Compound	Symmetry	Method	Remark	Result	lab value
Ge2C	P42/ncm	BEEF-vdW	-	volume per atom 16.5 A^3/atom	-
YNbGeH	I4/mmm	PBEsol	-	electrical resistivity of a square nanowire 8 nm wide at room temperature 31.2 uOhm cm	-
BaRhH2	Cmcm	r2SCAN+rVV10	-	degree of current spin polarization (negative when minority-spin dominated) 0.0 %; root-mean-square Fermi speed ⟨v_F²⟩^(1/2) 6.07 10⁵ m/s; smallest principal plasma frequency 1.64 eV; ρ<sub>0λ</sub> 31.0 10⁻¹⁶ Ω m²; ρ × λ (best axis) 13.7 10⁻¹⁶ Ω m²; ρλ along the worst axis 92.9 10⁻¹⁶ Ω m²	-
YNiC	P42/mmc	r²SCAN	-	volume per atom 15.1 A^3/atom	-
Na<sub>2</sub>O<sub>4</sub>S	C2, no. 5	HSE06	-	calculated direct band gap 7.09 eV	-
PtSe<sub>2</sub>Y<sub>2</sub>	R-3m, no. 166	derived from perturbation theory for the dielectric response (r2SCAN)	-	greatest of the three principal refractive indices 3.29; mean Born dynamical charge on Pt -1.87 e	-
ScMgCuAsP	P3m1	HSE06	-	calculated bandgap energy 0.73 eV	-
H<sub>3</sub>Ru	Pm-3m, no. 221	r²SCAN	-	volume per atom 5.5 A^3/atom	-
NaZnBi	P4/nmm	r2SCAN+rVV10	-	flat-surface solar absorptance 57 %; quasi-static Q<sub>LSPR</sub> (−ε<sub>1</sub>/ε<sub>2</sub>) at 250 nm 0.74; principal plasma energy ratio ħω_p,mid/ħω_p,max 1	-
NiPo<sub>2</sub>	P-3m1, no. 164	r2SCAN+rVV10	-	ΔE<sub>f</sub> -0.09 eV/atom	-
ClF	P2<sub>1</sub>/c, no. 14	r2SCAN+rVV10 with independent particles and HSE06's gap	-	independent-particle electronic dielectric constant 3.39; ν<sub>d</sub> 21.2; spread of the absorption onset energy E<sub>onset</sub> between polarisations 0.71 eV; α at λ = 589 nm 0.00 per μm	-
CdGeN<sub>2</sub>	I-42d, no. 122	the Wannier-Mott model (on r2SCAN's masses and permittivity)	-	excitonic binding energy E<sub>B</sub> from the Mott–Wannier model 0.034 eV; a<sub>exc</sub> (Wannier-Mott) 33.4 Å	-
Cu<sub>2</sub>Hf<sub>3</sub>Se<sub>8</sub>Tl<sub>2</sub>	C2/m, no. 12	r2SCAN+rVV10	-	volume per atom 24.0 A^3/atom	-
AcClO<sub>2</sub>Pb	Cmcm, no. 63	r²SCAN	without LO-TO splitting	highest optical phonon frequency at Γ 512 cm⁻¹	-
TlBaScBr6	P21	r2SCAN+rVV10	-	volume per atom 32.2 A^3/atom	-
AlB<sub>2</sub>BiO<sub>6</sub>	C2, no. 5	r²SCAN	-	calculated direct band gap 5.12 eV	-
LiNiRuGe	P4/nmm	r²SCAN	-	degree of current spin polarization (negative when minority-spin dominated) 0.0 %; smallest principal plasma frequency 3.87 eV; maximum plasma frequency over all directions 5.46 eV; ρ<sub>0λ</sub> 10.1 10⁻¹⁶ Ω m²; ρ × λ (best axis) 8.2 10⁻¹⁶ Ω m²; ρλ along the worst axis 18.8 10⁻¹⁶ Ω m²	-
CsCl-type BiTh	-	r2SCAN+rVV10	-	ρ 12.04 g/cc; decomposition energy ΔE<sub>d</sub> (compound minus competing phases) 77 meV atom⁻¹; cohesive energy 5.13 eV/atom; N(E<sub>F</sub>) 0.55 per eV per atom	-
As<sub>2</sub>Pb<sub>2</sub>Sr	P-3m1, no. 164	r²SCAN	-	ρ 6.83 g/cc; decomposition energy ΔE<sub>d</sub> (compound minus competing phases) 9 meV atom⁻¹; cohesive energy 3.32 eV/atom	-
C<sub>2</sub>O<sub>10</sub>SY<sub>2</sub>	Fdd2, no. 43	r²SCAN	-	calculated direct band gap 5.91 eV	-
Al<sub>2</sub>CuLi	Fm-3m, no. 225	r²SCAN	-	ρ 3.86 g/cc; cohesive energy 3.36 eV/atom; N(E<sub>F</sub>) 0.196 per eV per atom	-
KO<sub>6</sub>SbW	Ima2, no. 46	r²SCAN	-	ρ 5.35 g/cc; decomposition energy ΔE<sub>d</sub> (compound minus competing phases) -27 meV atom⁻¹; cohesive energy 5.23 eV/atom	KO6SbW (pyrochlore-related, Fd-3m): density = 5.4886 g/cm³ (powder, calculated from X-ray cell)
HfSb2	I4/mcm	PBEsol	-	electron-phonon-coupling-weighted log-average phonon energy 11.6 meV; λ⟨ω²⟩ 28 meV²	-
ClOSb	C2/m, no. 12	r2SCAN+rVV10	-	net spin moment 0.00 Bohr magnetons per atom	-